| Formula | System | Method | Remark | Vertical absorption energy for exciting a valence band electron to the defect at charge +3 [eV] |
|---|---|---|---|---|
| baddeleyite-type HfO2 | Tc incorporated on the Hf sublattice, total magnetic moment 0 μB for q = +3 and 1 μB for q = +2 | HISS | the host also self-traps holes; such values missed their lab check | 1.54 |